Q: What does PBEsol + Boltzmann transport with a constant mean free path give for Hf2Zn (space group I4/mmm) (after r2SCAN structural relaxation) (remark: the same calculation in r2SCAN missed its lab check)?
A: The ordinary weak-field Hall coefficient at 295 K (negative if electron-like) (field along a) is -3.81 ×10⁻¹⁰ m³/C, the ordinary weak-field Hall coefficient at 295 K (negative if electron-like) (field along c) is -2.00 ×10⁻¹⁰ m³/C and the ordinary weak-field Hall coefficient at 295 K (negative if electron-like) (averaged over directions) is -3.21 ×10⁻¹⁰ m³/C.

Q: What does r2SCAN give for Ag on Ti's site in amorphous Ti47N33O20 (mean over sites) (remark: not checked against measurements; a learned potential made the glass; some hops don't start from their lowest state; some hops differ from the host atom's; only 2 sites gave a value; sites were chosen for an easy hop of the host's atom)?
A: The activation energy of the vacancy hop relative to Ti's own (barrier difference less binding) is -0.36 eV.

Q: What does LAK with a full core hole on r2SCAN geometries give for an O atom (neighbours Zn at 1.90 Å (which has 4 O), Zn at 1.97 Å (4 O), Zn at 2.01 Å (4 O), In at 2.27 Å (6 O)) in amorphous InGaZnO4 generated with a cooling rate of 270 K/ps (quenched sample no. 3, free of defects, convolved with a 1 eV broadening function, energies calibrated on the observed peak of ZnO) (remark: such values missed their lab check; a learned potential made the glass)?
A: The onset of the O K-edge absorption (where the cross-section reaches 0.25 Mb) is 532.11 eV, the centroid of the O K-edge absorption (over 528 to 548 eV) is 538.33 eV, the peak energy of the O K-edge absorption (1st of 3 peaks) is 534.0 eV, the peak energy of the O K-edge absorption (2nd of 3 peaks) is 538.8 eV and the peak energy of the O K-edge absorption (3rd of 3 peaks) is 544.3 eV.

Q: What does PBEsol give for wurtzite AlN with In on 16.7% of the cation sites, with the dopants filling whole columns along c (stress-free, Al40In8N48 cell) (remark: not checked against measurements)?
A: The lattice constant a is 3.180 Å and the lattice constant c is 5.103 Å.

Q: What does r2SCAN give for interstitial C at the interfaces of SiO2 with both polar surfaces of 4H-SiC (4.5 Å into the amorphous SiO2 from interface 2, the C face, (000-1), of 4H-SiC against SiO2, bonded to 1 O + 1 Si at charge +2, bonded to 1 O + 2 Si at charge -2, Fermi level at the VBM of 4H-SiC, against graphite) (remark: one site in one model; includes a wider rearrangement of the stack; not converged with the cell's size; not checked against measurements)?
A: The formation energy (charge -2) is 10.10 eV.

Task: estimate the r2SCAN on r2SCAN+rVV10 geometries result for the adsorbed product of the step O-H* + Si(nPr)Cl3 → O-Si(nPr)Cl2* + HCl on hydroxyl-covered monoclinic HfO2(-111) with OH densities of 2.3 nm⁻² (terminal) and 2.3 nm⁻² (bridging) (coverage 0.76 × 10¹⁴ cm⁻²) (remark: the product may have lower forms).
Answer: shift of the vacuum level by the adsorbate (relative to the adsorbate-free surface) 0.23 eV

Task: estimate the PBE0-D3(BJ)//ωB97X-D3(BJ) result for gaseous MnI2 (name: manganese diiodide) (remark: not checked against measurements; includes a large, rough spin-orbit shift).
Answer: vertical ionization energy 9.05 eV

Task: estimate the PBEsol + Boltzmann transport with a constant mean free path result for BaGa4 (space group I4/mmm) (after r2SCAN structural relaxation) (remark: not checked against measurements).
Answer: transverse orbital magnetoresistance Δρ/ρ (averaged over three axes, with field times mean free path at 100 T nm) 4.6 %, transverse orbital magnetoresistance Δρ/ρ (averaged over three axes, with field times mean free path at 1000 T nm) 75 %, longitudinal orbital magnetoresistance Δρ/ρ (averaged over three axes, with field times mean free path at 100 T nm) 2.6 % and longitudinal orbital magnetoresistance Δρ/ρ (averaged over three axes, with field times mean free path at 1000 T nm) 31 %

Task: estimate the r2SCAN+rVV10 + SOC result for vacant Zr site in free-standing monolayer 1T-ZrS2 (remark: such values missed their lab check).
Answer: transition level above valence band (+2/0) 0.07 eV, transition level below conduction band (+2/0) 1.43 eV, transition level relative to the vacuum level (+2/0) -6.69 eV, transition level above valence band (0/-2) 1.21 eV, transition level below conduction band (0/-2) 0.29 eV and transition level relative to the vacuum level (0/-2) -5.55 eV

Task: estimate the RPBE on r2SCAN geometries result for Rh substituted at the W position in non-crystalline W39Si23N38 (site average) (remark: not checked against measurements; a learned potential made the glass; sites were chosen for an easy hop of the host's atom).
Answer: barrier to hop into a neighbouring W vacancy 1.10 eV

Task: estimate the r2SCAN result for Mn at the Σ3 (112)[1-10] symmetric tilt grain boundary in fcc Ir (most stable site, one solute atom per 0.72 nm²).
Answer: shortest Mn-Ir distance from the solute 2.67 Å, Bader charge of the Mn solute 1.00 e, Hirshfeld magnetic moment of the Mn solute 3.45 μB and Voronoi volume of the Mn solute 14.1 Å³

Q: What does B2GP-PLYP-D3(BJ)//ωB97X-D3(BJ) give for the gas-phase dissociative electron attachment e⁻ + toluene → CH2Ph + H⁻ (remark: not checked against measurements; spin-contaminated)?
A: The thermochemical threshold energy at 0 K is 3.38 eV.

Q: What does rev-vdW-DF2 give for the reaction SiFN(CH3)2* → SiN(CH3)2* + F* on Si-terminated C49-TiSi2(021) (axes a < c < b) (remark: this method missed its lab check)?
A: The activation barrier from the adsorbed reactant is 0.86 eV.

Task: estimate the LC-ωPBE result for an N(Ga)2(Al) dangling-bond defect near the interfaces of Si3N4 with the polar faces of Al0.25Ga0.75N (1.0 Å into the Al0.25Ga0.75N from interface 2, the N face, (000-1), of Al0.25Ga0.75N against Si3N4, total charge 0, reaction: N• + H2 → N-H + H) (remark: one path at one site in one model; the dangling bond's spin starts on another atom; the bonds that change differ from those named; the released atom ends up bonded, not free; an end point may not be fully relaxed; not checked against measurements).
Answer: reaction energy from separated reactants to separated products 0.12 eV

Q: What does rev-vdW-DF2//r2SCAN+rVV10 give for the reaction C2H2(g) → C2H2* (addition to dangling bonds; one C atom bonds to each site) at the two atoms of one dimer (bare Ge and bare Ge) on 2×1 reconstruction of the clean Ge(001) surface (A = 2.56 nm² per surface cell) (remark: not checked against measurements)?
A: The adsorption energy before reaction (negative if bound) is -0.41 eV and the reaction energy (from the separated reactants to the product) is -1.64 eV.

Task: estimate the r2SCAN result for missing O atom near the interface of amorphous Al2O3 with amorphous SiO2 (within a-SiO2, 5.9 Å beyond interface 1, first shell of 2 Si) (remark: one site in one model; shallow levels aren't counted).
Answer: stable charge with the Fermi level at the VBM of amorphous Al2O3 2 e and stable charge with the Fermi level at the CBM of amorphous Al2O3 0.00 e

Q: What does B2GP-PLYP-D3(BJ)//ωB97X-D3(BJ) give for the gas-phase dissociative ionization e⁻ + WCl2(NH2) → WCl(NH2)⁺ + Cl + 2 e⁻ (remark: not checked against measurements)?
A: The thermochemical threshold energy at 0 K is 11.89 eV.

Task: estimate the rev-vdW-DF2 result for N2H4 on an otherwise clean Rh(111) surface (intact molecule, surface coverage 1.01 nm^-2).
Answer: shortest bond from adsorbate N to surface Rh 2.13 Å

Q: What does r2SCAN+rVV10 give for perovskite SrTiO3:La,Al (1 La_Sr + 1 Al_Ti per 4 f.u.) (most stable configuration found, (110)-oriented film, +2% epitaxial strain, P1 symmetry, pseudocubic a ≤ b) (remark: not checked against measurements; functionals disagree on how polar it is; for one orientation of the dopants; the cell is polar, so this may be a frozen ferroelectric's response; omits the quantum motion that keeps real SrTiO3 non-polar; includes local shifts around the defects)?
A: The ionic polarization from formal charges is 5.7 μC/cm².

Q: What does ωB97M-V/SMD//B3LYP-D4 give for the intermediate in the aqueous cleavage of the Si-N bond of Si(OH)3-NH2 (a cluster model of silicon nitride) by water (helped by HF) (3 further explicit waters, etchant at 1 mol/L, associative path; at this point: adduct)?
A: The Si-N Wiberg bond order (bond to the leaving group) is 0.44, the intrinsic atomic orbital charge on the central Si is 1.87 e and the intrinsic atomic orbital charge on the leaving N is -0.77 e.

Task: estimate the rev-vdW-DF2//r2SCAN+rVV10 result for the reaction Hf-O-H* + GaMe3 → Hf-O-GaMe2* + CH4 (next cycle's ligand exchange; following O-H* + HfCl4 → O-HfCl3* + HCl and then O-HfCl3* + H2O → O-HfCl2(OH)* + HCl and then O-HfCl2(OH)* + H2O → O-HfCl(OH)2* + HCl and then O-HfCl(OH)2* + H2O → O-Hf(OH)3* + HCl; the grafted Hf is bonded to one O and one OH of the surface) on α-cristobalite SiO2(101) with 4.9 Q3 silanols (single Si-OH) per nm² (A = 1.63 nm² per surface cell) (remark: r2SCAN+rVV10 missed its lab check on barriers).
Answer: activation barrier (from the adsorbed state) 0.69 eV, transition-state energy (relative to the separated reactants) 0.00 eV, reverse barrier (from the adsorbed products) 1.43 eV and overall barrier (largest rise from any state to a later one, desorption included) 0.69 eV

Q: What does scalar-relativistic CCSD(T) give for the He + W system (two neutral atoms in free space) (zero of energy at infinitely separated atoms, lowest electronic state obtained) (remark: not checked against measurements)?
A: The interaction energy (0.1 Å apart) is 9147.6 eV, the interaction energy (0.125 Å apart) is 6256.2 eV, the interaction energy (0.15 Å apart) is 4474.2 eV, the interaction energy (0.2 Å apart) is 2479.9 eV, the interaction energy (0.25 Å apart) is 1501.7 eV and the interaction energy (0.3 Å apart) is 978.7 eV.

Task: estimate the RPBE-D3//r2SCAN+rVV10 result for HfCl4 on a free-standing graphene monolayer (intact molecule, surface coverage 0.77 nm^-2) (remark: not checked against measurements).
Answer: adsorption energy (negative if bound) -0.42 eV

Task: estimate the r2SCAN result for wz-AlN:Zn,Hf with 8.33% Zn and 8.33% Hf as percentages of all cation sites ((0001) film, ε_xx = ε_yy = -2%, single SQS cell (Al40Zn4Hf4N48)) (remark: not checked against measurements).
Answer: lattice constant a 3.102 Å and lattice constant c 5.084 Å

Task: estimate the PBEsol on HSE06 geometries result for aluminum substituting for zirconium (Al(Zr)) in monoclinic ZrO2 (charge +1, spin 1, about C1 symmetry, nucleus: O with 1 Al at 2.10 Å and 2 Zr at 2.28 to 2.41 Å, with the most spin) (remark: a lower, rearranged state exists).
Answer: isotropic ¹⁷O hyperfine coupling a -13.1 MHz, axial ¹⁷O hyperfine coupling b (A∥ = a + 2b) -40.2 MHz, quadrupole coupling eQVzz/h of ¹⁷O -7.66 MHz and net spin on the atom (in its Voronoi cell) 0.709 electrons

Task: estimate the r2SCAN-D4//ωB97X-D3(BJ) result for gaseous PH2(SMe) (name: (methanethiolato)phosphine) (remark: not checked against measurements; the ion is at best metastable).
Answer: adiabatic electron affinity -0.01 eV and anion vertical detachment energy 1.24 eV

Task: estimate the HSE06 on r2SCAN geometries result for an O atom (bonded to 2 In and 1 Zn; 3.46 Å from the defect) at interstitial H (charge -1; as a hydroxyl; nearest metals Zn at 2.5 Å, Ga at 2.8 Å, In at 2.8 Å, In at 3.0 Å and In at 3.0 Å) in amorphous mixed oxide of indium, gallium and zinc in the atomic proportions 2:1:1 (remark: such values missed their lab check; a learned potential made the glass; it may ionize in a larger cell; metals trap two of the electrons, and in HSE06 such forms are almost never as stable as charge +1; the sign means little, as η is near 1).
Answer: quadrupole coupling C_Q of ¹⁷O 4.96 MHz

Q: What does r2SCAN-D4//ωB97X-D3(BJ) give for the formation of CH3N(CH3)SiH2SiHCl2 from SiH3N(CH3)2 and SiCl2 via gas-phase insertion (remark: the same calculation in ωB97M-V missed its lab check on activation energies)?
A: The activation enthalpy at 298 K (from separated reactants, singlet path) is 3.6 kJ/mol.

Q: What does RPBE//rev-vdW-DF2 give for the reaction CHCOH* → CHCO* + H* on Cu(111) (remark: a much lower path may exist)?
A: The activation barrier from the adsorbed reactant is 1.24 eV and the energy of the transition state relative to the gas-phase reactant is 0.10 eV.

Task: estimate the r2SCAN result for W (space group Im-3m) (in uniaxial strain normal to (110), lateral lattice held) (remark: past the first instability in r2SCAN).
Answer: volume change (at 24% tensile strain) 24.0 %, volume change (at 27% tensile strain) 27.0 %, volume change (at 30% tensile strain) 30.0 % and volume change (at 33% tensile strain) 33.0 %

Task: estimate the B2GP-PLYP-D3(BJ)//ωB97X-D3(BJ) result for the gas-phase dissociation ZrCpH → ZrCp + H (remark: not checked against measurements; a ground state's spin is unsure).
Answer: bond dissociation energy at 0 K 3.24 eV

Task: estimate the HSE06 result for N occupying the oxygen site in amorphous 1:2:1 In-Ga-Zn oxide (O site, original bond lengths 1.86 Å (Ga), 2.06 Å (In), 2.16 Å (In), Fermi energy at the CBM, relative to ½N2 and ½O2) (remark: a learned potential made the glass; not checked against measurements, and a related check on crystals missed; a single hole may be bound too weakly; one site in one model; may include the glass's own relaxation).
Answer: formation energy (charge 0) 4.65 eV